formula & space group & system & theory & strain energy [meV/atom] & axial stress under uniaxial loading (tensile positive) [GPa] \\
\hline
ordered In$_{0.5}$Ga$_{0.5}$N & R-3m & +3% uniaxial strain along [0001], other dimensions held & PBEsol & 11.69 & 11.96 \\